DFT results

## α-cristobalite SiO2(101) with 4.9 single silanols per nm², reaction O-SiHMe(OEt)* + O3 → O-SiMe(OEt)(OOOH)* (oxidant's insertion; following O-H* + SiHMe(OEt)2 → O-SiHMe(OEt)* + EtOH; the grafted Si is bonded to one O of the surface), 1.63 nm² cell
r2SCAN+rVV10 results
Bader charge of the reacting Si atom at the transition state: 3.05 e
Bader charge of the reacting H atom at the transition state: -0.38 e

## GaAs (gallium arsenide), boron substitutional on gallium next to an arsenic vacancy defect, total magnetic moment 0 μB for q = +1 and 1 μB for q = 0, metastable configuration at q = 0
DD-r2SCAN results
remark: such values missed their lab check
emission bandwidth at 0 K for electron capture by a center of charge +1: 0.12 eV
luminescence band width at 0 K for capture of a hole by the defect with charge 0: 0.18 eV

## amorphous In-Zn oxide (In:Zn = 5:1), O atom (neighbours Zn at 1.97 Å (which has 4 O), In at 2.12 Å (6 O), In at 2.21 Å (6 O), In at 2.29 Å (3 O); 3.16 Å from the defect) at an O vacancy (charge 0; the missing O was bonded to 3 In; nearest metals In at 1.6 Å, In at 1.9 Å, In at 2.1 Å, In at 3.6 Å and In at 3.6 Å)
LAK on r2SCAN geometries results
remark: such values missed their lab check; a learned potential made the glass; the sign means little, as η is near 1
C_Q (e²qQ/h) of ¹⁷O: 1.91 MHz
EFG tensor asymmetry: 0.96

## N-incorporated SiO2 on the polar surfaces of 4H-SiC, Si atom (bonded to 1 F at 1.60 Å and 3 C at 1.88 Å; bonded to the added F; 0.8 Å into the 4H-SiC from the interface at the Si face (0001) of 4H-SiC) at a Si dangling bond (backed by three C) with added F (charge 0; at the interface at the Si face (0001) of 4H-SiC) in a stack
hybrid DFT (HSE06) results
remark: one small model of the interface
IAO partial charge on Si in the ground state: 1.35 e

## Zn2SnO4 (P4122) doped to 1.5×10²¹ cm⁻³ with Zr on the Zn sublattice (6.25% of sites), periodic array of neutral dopants, site beside 6 O, at the undoped r2SCAN lattice, site symmetry 2
DFT (r2SCAN) results
remark: not checked against measurements; another form is close in energy, and other methods may prefer it
c-axis lattice strain upon cell relaxation: 0.951 %
strain normal to the c axis if the cell were allowed to relax: 0.916 %
relative change in lattice parameter per unit dopant concentration: 6.01 Å³
calculated change in Eg due only to the lattice strain from the dopants: -0.116 eV

## decomposition of adsorbed RhH(CO)4 to adsorbed RhH(CO)3 and CO over the rhodium (111) surface with 7.9 preadsorbed CO per square nanometer, supercell area of 1.01 nm²
harmonic transition-state theory on RPBE//rev-vdW-DF2 results
remark: the saddle has no imaginary mode on a rigid slab; may be too fast, as any rise to the separated fragments isn't counted
common logarithm of the reaction probability per surface collision from the gas phase at 300 °C, layer blocking not included: -8.0

## InGaZnO4 (space group P2/m), N on O's site next to interstitial H, with its cations ordered, on the O site with 2 Ga + 2 Zn neighbours at a mean 2.03 Å, net spin 1 μB at charge +1 and 0 μB at charge 0, in a metastable form at charge 0
hybrid DFT (HSE06) results
remark: one charge is never the lowest (negative U); the pair isn't bound at some charges; such energies were too low in their lab check
vertical photoluminescence energy for electron capture at charge +1: 0.30 eV
vertical absorption energy for exciting an electron from the defect at charge 0 to the conduction band: 2.69 eV
vertical luminescence energy for valence-band hole capture, initial defect charge 0: 0.33 eV
vertical optical ionization energy, hole to the valence band, initial charge state +1: 2.72 eV

## m-zirconia, aluminum substitutional on zirconium next to a gallium substitutional on zirconium, defect charge of 0
DFT (r2SCAN) results
remark: such values missed their lab check
O 1s binding energy shift from the defect-free crystal in the initial-state approximation, for one atom 3.0 Å from the defect centre (highest value of 3 site types at this distance): 0.32 eV
O 1s XPS binding energy shift from the pristine host (initial-state approximation, one atom 3.1 Å away from the defect center): -0.48 eV
initial-state ΔEB(O 1s), defective minus perfect crystal, for a single atom 3.2 Å from the defect centre (lower signed value of 2 site types there): -0.27 eV
initial-state O 1s core-level binding energy shift relative to the pristine crystal for an atom 3.2 Å from the defect center (higher value of 2 inequivalent site types at that distance): -0.14 eV
O 1s XPS binding energy shift from the pristine host (initial-state approximation, one atom 3.8 Å away from the defect center): 0.20 eV
O 1s XPS binding energy shift from the pristine host (initial-state approximation, one atom 3.9 Å away from the defect center): -0.04 eV

## a-In2O3, O atom (neighbours In at 2.13 Å (which has 6 O), In at 2.19 Å (6 O), In at 2.25 Å (6 O), In at 2.28 Å (6 O)), quenched, defect-free, sample ID 7, 1 eV broadening applied, energy calibrant: measured ZnO peak
r2SCAN with half a core hole results
remark: such values missed their lab check; a learned potential made the glass
O K-edge absorption onset at a cross section of 0.25 Mb: 531.23 eV
centroid energy of the O K-edge absorption spectrum between 528 and 548 eV: 538.32 eV
X-ray absorption peak energy Ep (O K edge, 1st of 2 peaks): 533.4 eV
position of the 2nd of 2 oxygen K-edge absorption peaks: 537.8 eV

## AlH(CH3)2 on the Al/Ni-terminated (110) surface of NiAl at an initial CH3 coverage of 7.5 nm⁻², supercell area of 0.94 nm²
RPBE//rev-vdW-DF2 results
remark: the same calculation in rev-vdW-DF2 missed its lab check on clean surfaces; the layer rearranges into a lower form than its reference; an adsorbed state may be short-lived
adsorption energy (negative values indicate binding): 0.32 eV
shift in adsorption energy vs. the clean surface (positive if weaker): 1.38 eV

## Al3Ni2 (space group P-3m1), D5₁₃ structure, uniaxial tension along [0001], all other stress components relaxed
DFT (PBEsol) results
true stress at 1% elongation: 2.66 GPa
true stress at 2.5% elongation: 6.30 GPa
true stress at 5% elongation: 11.1 GPa
true stress at 7.5% elongation: 14.8 GPa
true stress at 10% elongation: 17.7 GPa
true stress at 12.5% elongation: 19.7 GPa

## RuCl3(ads) on RuAl(110) with Al/Ru termination
optB88-vdW//rev-vdW-DF2 results
remark: the same calculation in rev-vdW-DF2 missed its lab check; some starts fell apart, so it may be short-lived
adsorption energy (negative values indicate binding): -4.85 eV
formation energy, ΔE_form, using solid Ru, HCl gas and H2 gas as references: -2.41 eV